Compound  Case  Theory  Remark  Oxygen-17 quadrupolar coupling C_Q [MHz]
amorphous InGaZnO4 (cooled at 3 K/ps)  O atom (bonded to 1 In and 2 Ga; 3.15 Å from the defect) at an O vacancy holding one H (charge +1; as H on metal; the missing O was bonded to 2 Ga and 1 Zn; nearest metals Ga at 1.7 Å, Zn at 1.8 Å, Ga at 2.1 Å, Zn at 3.6 Å and In at 3.6 Å)  HSE06 on r2SCAN geometries  such values missed their lab check; a learned potential made the glass; includes a lasting rearrangement of the glass  5.02
amorphous In-Ga-Zn-O (In:Ga:Zn = 1:3:6)  O atom (bonded to 1 Ga and 2 Zn; 3.70 Å from the defect) at an O vacancy (charge +2; the missing O was bonded to 1 In and 2 Zn; nearest metals In at 2.1 Å, Zn at 2.3 Å, Zn at 3.0 Å, Ga at 3.3 Å and Zn at 3.4 Å)  LAK on r2SCAN geometries  such values missed their lab check; a learned potential made the glass  6.12